DFT (r2SCAN) gives a (110)-oriented KAuC2 surface (P4/mmm, No. 123) (film thickness 14.9 Å) an electron affinity of 2.97 eV. hybrid DFT (HSE06) gives a (010)-oriented Cd2ZnS2Te surface (Imm2, No. 44) (film thickness 4.2 Å) an electron affinity of 3.22 eV. TPSS predicts that a sheet of BiSeBr (P3m1) (4 layers) (remark: doubtful) has an electron affinity of 4.53 eV. HSE06+D3(BJ) predicts that a nanosheet of Po3Bi2 (R-3m, No. 166) (number of layers: 1) has an electron affinity of 4.34 eV. HISS+SOC gives a (010)-oriented Cu2HgGeS3Te surface (Cm, No. 8) (film thickness 11.9 Å) an electron affinity of 4.45 eV. DFT (r2SCAN) gives a (11-20)-oriented KInH surface (R-3m, No. 166) (film thickness 5.1 Å) an electron affinity of 2.24 eV. hybrid DFT (HSE06) predicts that a (110)-oriented film of AgBSe2 (around 8 Å in thickness, indices relative to the ordered structure's axes, outermost Se exchanged for S) has an electron affinity of 3.41 eV. DFT (r2SCAN) predicts that a (100)-oriented film of AgAlO2 (~11 Å thick, outermost Ag replaced by Na) has an electron affinity of 3.75 eV. DFT (r2SCAN) predicts that a (110)-oriented SnSiGe2 surface (Imm2, No. 44) (H-terminated 7.8 Å slab) has an electron affinity of 3.19 eV. r²SCAN+rVV10 gives a nanosheet of RhSbS3 an electron affinity of 4.78 eV. DFT (PBEsol) gives a (010)-oriented CsRbHOCl surface (Cm, No. 8) (film thickness 12.9 Å) an electron affinity of 1.38 eV. hybrid DFT (HSE06) gives the (001) surface of β-CsBiS2 (P21/c) (7.2 Å film) an electron affinity of 2.12 eV. r²SCAN+rVV10 predicts that N substituting for S (site 2 of 3) in a sheet of Sn5S6Se4 (1 in 12) (remark: doubtful) has an electron affinity of 5.58 eV. hybrid DFT (HSE06) gives a (11-20)-oriented Rb2YScS4 surface (P-3m1, No. 164) (film thickness 9.8 Å) an electron affinity of 1.79 eV. DFT-LDA gives a (110)-oriented HgGeSe surface (Pmn21, No. 31) (film thickness 6.6 Å) an electron affinity of 4.33 eV. DFT (PBEsol) gives the (11-20) surface of BaTlAs (P3m1) (6.9 Å film) an electron affinity of 2.70 eV. HSEsol gives a nanosheet of VTeSe4 (C2/m, No. 12) (number of layers: 1) (remark: doubtful) an electron affinity of 5.50 eV. HSE06+D3(BJ) gives a sheet of SnAs (R3m) (3 layers) (remark: doubtful) an electron affinity of 4.31 eV. DFT (PBEsol) predicts that a (11-20)-oriented YbCuSb surface (P63mc, No. 186) (film thickness 4.5 Å) has an electron affinity of 3.28 eV. optB88-vdW gives a (100)-oriented CdS surface (P42/mnm, No. 136) (film thickness 10.6 Å) an electron affinity of 4.62 eV. Experimentally, CdS (P63mc) has an electron affinity of 4.5 eV. hybrid DFT (HSE06) gives a (010)-oriented Tl2PdClBr3 surface (Amm2, No. 38) (film thickness 15.2 Å) an electron affinity of 3.55 eV. r²SCAN+D3(BJ) gives a (110)-oriented Bi3SbS6 surface (Cmc21, No. 36) (film thickness 8.5 Å) an electron affinity of 3.66 eV. DFT (r2SCAN) predicts that a (100)-oriented Ca2MoO5 surface (C2, No. 5) (film thickness 4.3 Å) has an electron affinity of 1.88 eV. DFT-LDA predicts that a (010)-oriented Be2ZnTe3 surface (Cc, No. 9) (film thickness 18.3 Å) has an electron affinity of 3.41 eV. rVV10 predicts that a nanosheet of Mo4S5Se2Te (Pm, No. 6) (number of layers: 1) (remark: doubtful) has an electron affinity of 3.97 eV. r²SCAN+D3(BJ) predicts that a nanosheet of GaSe2 (P-1, No. 2) (N = 2 layers) has an electron affinity of 3.97 eV. DFT (PBEsol) gives a (010)-oriented CdHgZn2Te4 surface (Cm, No. 8) (film thickness 4.4 Å) an electron affinity of 3.25 eV. hybrid DFT (HSE06) gives a (11-20)-oriented YTlGeBr6 surface (P312, No. 149) (film thickness 7.2 Å) an electron affinity of 2.90 eV. DFT (r2SCAN) gives the (100) surface of HgZn2SSe2 (I-4m2) (4.0 Å film) an electron affinity of 3.54 eV. HISS predicts that a nanosheet of CrTe2I (C2/m, No. 12) (number of layers: 1) has an electron affinity of 4.39 eV. hybrid DFT (HSE06) predicts that I substituting for Br in a sheet of NbS2Br2 (1 in 12) has an electron affinity of 3.64 eV. DFT (PBEsol) predicts that Co at the Fe position (CoFe) in a sheet of YFeF6 (doped with 16.7% cobalt) has an electron affinity of 7.46 eV.